Calculated properties

Task: estimate the r2SCAN meta-GGA result for As1 Ca1 Rh6 Si3 (space group P6̄m2).
Answer: imaginary part of the dielectric constant due to interband transitions at 0.5 eV 18, imaginary part of the dielectric constant due to interband transitions at 0.75 eV 43, imaginary part of the dielectric constant due to interband transitions at 1 eV 28, imaginary part of the dielectric constant due to interband transitions at 1.25 eV 22, imaginary part of the dielectric constant due to interband transitions at 1.5 eV 25 and imaginary part of the dielectric constant due to interband transitions at 2 eV 24

Q: What does r2SCAN meta-GGA give for LaCu2SbAs (space group P4/nmm)?
A: The imaginary part of the dielectric constant due to interband transitions at 0.5 eV is 29, the imaginary part of the dielectric constant due to interband transitions at 0.75 eV is 27, the imaginary part of the dielectric constant due to interband transitions at 1 eV is 15, the imaginary part of the dielectric constant due to interband transitions at 1.25 eV is 14, the imaginary part of the dielectric constant due to interband transitions at 1.5 eV is 18 and the imaginary part of the dielectric constant due to interband transitions at 2 eV is 20.

Task: estimate the r2SCAN meta-GGA result for Fe1 Mo1 Ta1 (space group P4/nmm).
Answer: imaginary part of the dielectric constant due to interband transitions at 3 eV 22 and imaginary part of the dielectric constant due to interband transitions at 5 eV 15

Q: What does r2SCAN meta-GGA give for In3 La3 Pd1 Pt2 (space group P6̄2m)?
A: The imaginary part of the dielectric constant due to interband transitions at 3 eV is 11 and the imaginary part of the dielectric constant due to interband transitions at 5 eV is 7.8.

Q: What does r2SCAN meta-GGA give for FeNi5Pt2 (space group I4/mmm)?
A: The imaginary part of the dielectric constant due to interband transitions at 3 eV is 12 and the imaginary part of the dielectric constant due to interband transitions at 5 eV is 5.4.

Q: What does r2SCAN meta-GGA give for Hf1 Mg3 Rh4 (space group P4/mmm)?
A: The imaginary part of the dielectric constant due to interband transitions at 0.5 eV is 41, the imaginary part of the dielectric constant due to interband transitions at 0.75 eV is 42, the imaginary part of the dielectric constant due to interband transitions at 1 eV is 25, the imaginary part of the dielectric constant due to interband transitions at 1.25 eV is 19, the imaginary part of the dielectric constant due to interband transitions at 1.5 eV is 21 and the imaginary part of the dielectric constant due to interband transitions at 2 eV is 20.

Q: What does r2SCAN+rVV10 give for NaCl-type YbTe?
A: The imaginary part of the dielectric constant due to interband transitions at 0.5 eV is 17, the imaginary part of the dielectric constant due to interband transitions at 0.75 eV is 9.5, the imaginary part of the dielectric constant due to interband transitions at 1 eV is 6.4, the imaginary part of the dielectric constant due to interband transitions at 1.25 eV is 4.9, the imaginary part of the dielectric constant due to interband transitions at 1.5 eV is 4.1 and the imaginary part of the dielectric constant due to interband transitions at 2 eV is 2.8.

Task: estimate the r2SCAN+rVV10 result for Cs2Sc2Sb2S (space group I4/mmm).
Answer: imaginary part of the dielectric constant due to interband transitions at 0.5 eV 1.3, imaginary part of the dielectric constant due to interband transitions at 0.75 eV 2.6, imaginary part of the dielectric constant due to interband transitions at 1 eV 3.7, imaginary part of the dielectric constant due to interband transitions at 1.25 eV 6.9, imaginary part of the dielectric constant due to interband transitions at 1.5 eV 6.7 and imaginary part of the dielectric constant due to interband transitions at 2 eV 5.9

Task: estimate the r2SCAN+rVV10 result for As3 La8 Sb1 Te4 (space group R3̄m).
Answer: imaginary part of the dielectric constant due to interband transitions at 3 eV 6.9 and imaginary part of the dielectric constant due to interband transitions at 5 eV 8.5

Task: estimate the r2SCAN meta-GGA result for Ir1 Nb14 Rh1 (space group Cmmm).
Answer: imaginary part of the dielectric constant due to interband transitions at 0.5 eV 120, imaginary part of the dielectric constant due to interband transitions at 0.75 eV 75, imaginary part of the dielectric constant due to interband transitions at 1 eV 56, imaginary part of the dielectric constant due to interband transitions at 1.25 eV 45, imaginary part of the dielectric constant due to interband transitions at 1.5 eV 37 and imaginary part of the dielectric constant due to interband transitions at 2 eV 27

Q: What does r2SCAN meta-GGA give for In3 Sc1 Y2 (space group P4/mmm)?
A: The imaginary part of the dielectric constant due to interband transitions at 0.5 eV is 31, the imaginary part of the dielectric constant due to interband transitions at 0.75 eV is 38, the imaginary part of the dielectric constant due to interband transitions at 1 eV is 35, the imaginary part of the dielectric constant due to interband transitions at 1.25 eV is 39, the imaginary part of the dielectric constant due to interband transitions at 1.5 eV is 33 and the imaginary part of the dielectric constant due to interband transitions at 2 eV is 22.

Task: estimate the r2SCAN meta-GGA result for Ge2 Ho1 Ir1 (space group Immm).
Answer: imaginary part of the dielectric constant due to interband transitions at 3 eV 14 and imaginary part of the dielectric constant due to interband transitions at 5 eV 11

Task: estimate the r2SCAN meta-GGA result for Tc2 Y1 (space group P6₃/mmc).
Answer: imaginary part of the dielectric constant due to interband transitions at 0.5 eV 101, imaginary part of the dielectric constant due to interband transitions at 0.75 eV 84, imaginary part of the dielectric constant due to interband transitions at 1 eV 66, imaginary part of the dielectric constant due to interband transitions at 1.25 eV 50, imaginary part of the dielectric constant due to interband transitions at 1.5 eV 42 and imaginary part of the dielectric constant due to interband transitions at 2 eV 28

Q: What does r2SCAN meta-GGA give for In5Ga2Sn4 (space group C2/m)?
A: The imaginary part of the dielectric constant due to interband transitions at 0.5 eV is 215, the imaginary part of the dielectric constant due to interband transitions at 0.75 eV is 123, the imaginary part of the dielectric constant due to interband transitions at 1 eV is 85, the imaginary part of the dielectric constant due to interband transitions at 1.25 eV is 57, the imaginary part of the dielectric constant due to interband transitions at 1.5 eV is 42 and the imaginary part of the dielectric constant due to interband transitions at 2 eV is 23.

Q: What does r2SCAN meta-GGA give for Ti2CoAl3 (space group P63/mmc)?
A: The imaginary part of the dielectric constant due to interband transitions at 0.5 eV is 44, the imaginary part of the dielectric constant due to interband transitions at 0.75 eV is 54, the imaginary part of the dielectric constant due to interband transitions at 1 eV is 37, the imaginary part of the dielectric constant due to interband transitions at 1.25 eV is 29, the imaginary part of the dielectric constant due to interband transitions at 1.5 eV is 30 and the imaginary part of the dielectric constant due to interband transitions at 2 eV is 23.

Q: What does r2SCAN meta-GGA give for Ca1 In2 Ni2 (space group C2/m)?
A: The imaginary part of the dielectric constant due to interband transitions at 0.5 eV is 62, the imaginary part of the dielectric constant due to interband transitions at 0.75 eV is 55, the imaginary part of the dielectric constant due to interband transitions at 1 eV is 41, the imaginary part of the dielectric constant due to interband transitions at 1.25 eV is 27, the imaginary part of the dielectric constant due to interband transitions at 1.5 eV is 20 and the imaginary part of the dielectric constant due to interband transitions at 2 eV is 13.

Q: What does r2SCAN meta-GGA give for Au1 Ir3 La2 Si4 (space group P4̄m2)?
A: The imaginary part of the dielectric constant due to interband transitions at 0.5 eV is 74, the imaginary part of the dielectric constant due to interband transitions at 0.75 eV is 56, the imaginary part of the dielectric constant due to interband transitions at 1 eV is 34, the imaginary part of the dielectric constant due to interband transitions at 1.25 eV is 27, the imaginary part of the dielectric constant due to interband transitions at 1.5 eV is 22 and the imaginary part of the dielectric constant due to interband transitions at 2 eV is 11.

Task: estimate the r2SCAN meta-GGA result for RuRhPt (space group I4mm).
Answer: imaginary part of the dielectric constant due to interband transitions at 3 eV 20 and imaginary part of the dielectric constant due to interband transitions at 5 eV 4.5

Q: What does r2SCAN meta-GGA give for Ga8 Ni3 Pd2 (space group Cmmm)?
A: The imaginary part of the dielectric constant due to interband transitions at 3 eV is 13 and the imaginary part of the dielectric constant due to interband transitions at 5 eV is 7.5.

Q: What does r2SCAN meta-GGA give for Mg2Ir5PtB2 (space group P4/mbm)?
A: The imaginary part of the dielectric constant due to interband transitions at 3 eV is 13 and the imaginary part of the dielectric constant due to interband transitions at 5 eV is 8.6.

Task: estimate the r2SCAN meta-GGA result for Fe1 Ge1 (space group Pnma).
Answer: imaginary part of the dielectric constant due to interband transitions at 0.5 eV 51, imaginary part of the dielectric constant due to interband transitions at 0.75 eV 40, imaginary part of the dielectric constant due to interband transitions at 1 eV 31, imaginary part of the dielectric constant due to interband transitions at 1.25 eV 28, imaginary part of the dielectric constant due to interband transitions at 1.5 eV 26 and imaginary part of the dielectric constant due to interband transitions at 2 eV 19

Task: estimate the r2SCAN meta-GGA result for Ge3 Pt5 Sr1 (space group Cmcm).
Answer: imaginary part of the dielectric constant due to interband transitions at 0.5 eV 48, imaginary part of the dielectric constant due to interband transitions at 0.75 eV 37, imaginary part of the dielectric constant due to interband transitions at 1 eV 29, imaginary part of the dielectric constant due to interband transitions at 1.25 eV 24, imaginary part of the dielectric constant due to interband transitions at 1.5 eV 24 and imaginary part of the dielectric constant due to interband transitions at 2 eV 18

Q: What does r2SCAN meta-GGA give for RhZnGe (space group P4/nmm)?
A: The imaginary part of the dielectric constant due to interband transitions at 0.5 eV is 42, the imaginary part of the dielectric constant due to interband transitions at 0.75 eV is 22, the imaginary part of the dielectric constant due to interband transitions at 1 eV is 30, the imaginary part of the dielectric constant due to interband transitions at 1.25 eV is 24, the imaginary part of the dielectric constant due to interband transitions at 1.5 eV is 14 and the imaginary part of the dielectric constant due to interband transitions at 2 eV is 8.3.

Q: What does r2SCAN+rVV10 give for Ba1 Ga1 Ir1 (space group P4/nmm)?
A: The imaginary part of the dielectric constant due to interband transitions at 3 eV is 12 and the imaginary part of the dielectric constant due to interband transitions at 5 eV is 5.0.

Q: What does r2SCAN meta-GGA give for Au2 Mn1 Pt1 (space group P4/mmm)?
A: The imaginary part of the dielectric constant due to interband transitions at 3 eV is 12 and the imaginary part of the dielectric constant due to interband transitions at 5 eV is 6.2.

Q: What does r2SCAN meta-GGA give for Ca1 Cu1 La1 Si3 (space group Fmmm)?
A: The imaginary part of the dielectric constant due to interband transitions at 0.5 eV is 19, the imaginary part of the dielectric constant due to interband transitions at 0.75 eV is 18, the imaginary part of the dielectric constant due to interband transitions at 1 eV is 17, the imaginary part of the dielectric constant due to interband transitions at 1.25 eV is 12, the imaginary part of the dielectric constant due to interband transitions at 1.5 eV is 14 and the imaginary part of the dielectric constant due to interband transitions at 2 eV is 15.

Task: estimate the r2SCAN meta-GGA result for Zn2 Zr3 (space group C2/m).
Answer: imaginary part of the dielectric constant due to interband transitions at 0.5 eV 72, imaginary part of the dielectric constant due to interband transitions at 0.75 eV 50, imaginary part of the dielectric constant due to interband transitions at 1 eV 40, imaginary part of the dielectric constant due to interband transitions at 1.25 eV 30, imaginary part of the dielectric constant due to interband transitions at 1.5 eV 27 and imaginary part of the dielectric constant due to interband transitions at 2 eV 24

Q: What does r2SCAN meta-GGA give for Ca1 In3 (space group P6₃/mmc)?
A: The imaginary part of the dielectric constant due to interband transitions at 0.5 eV is 100, the imaginary part of the dielectric constant due to interband transitions at 0.75 eV is 77, the imaginary part of the dielectric constant due to interband transitions at 1 eV is 71, the imaginary part of the dielectric constant due to interband transitions at 1.25 eV is 52, the imaginary part of the dielectric constant due to interband transitions at 1.5 eV is 31 and the imaginary part of the dielectric constant due to interband transitions at 2 eV is 16.

Q: What does r2SCAN+U give for ordered Ba₀.₅Sr₀.₅FeO₃ (space group P4/mmm)?
A: The imaginary part of the dielectric constant due to interband transitions at 0.5 eV is 5.3, the imaginary part of the dielectric constant due to interband transitions at 0.75 eV is 6.4, the imaginary part of the dielectric constant due to interband transitions at 1 eV is 8.2, the imaginary part of the dielectric constant due to interband transitions at 1.25 eV is 5.7, the imaginary part of the dielectric constant due to interband transitions at 1.5 eV is 4.0 and the imaginary part of the dielectric constant due to interband transitions at 2 eV is 5.0.

Q: What does r2SCAN meta-GGA give for Au4 Ba2 Sb1 Sn3 (space group P4̄m2)?
A: The imaginary part of the dielectric constant due to interband transitions at 0.5 eV is 78, the imaginary part of the dielectric constant due to interband transitions at 0.75 eV is 45, the imaginary part of the dielectric constant due to interband transitions at 1 eV is 30, the imaginary part of the dielectric constant due to interband transitions at 1.25 eV is 18, the imaginary part of the dielectric constant due to interband transitions at 1.5 eV is 15 and the imaginary part of the dielectric constant due to interband transitions at 2 eV is 13.

Task: estimate the r2SCAN meta-GGA result for BaNi6B4 (space group P-3m1).
Answer: imaginary part of the dielectric constant due to interband transitions at 0.5 eV 28, imaginary part of the dielectric constant due to interband transitions at 0.75 eV 31, imaginary part of the dielectric constant due to interband transitions at 1 eV 29, imaginary part of the dielectric constant due to interband transitions at 1.25 eV 27, imaginary part of the dielectric constant due to interband transitions at 1.5 eV 19 and imaginary part of the dielectric constant due to interband transitions at 2 eV 13

Task: estimate the r2SCAN meta-GGA result for Cu1 Pt1 Ti1 (space group Cmcm).
Answer: imaginary part of the dielectric constant due to interband transitions at 0.5 eV 34, imaginary part of the dielectric constant due to interband transitions at 0.75 eV 27, imaginary part of the dielectric constant due to interband transitions at 1 eV 17, imaginary part of the dielectric constant due to interband transitions at 1.25 eV 16, imaginary part of the dielectric constant due to interband transitions at 1.5 eV 23 and imaginary part of the dielectric constant due to interband transitions at 2 eV 23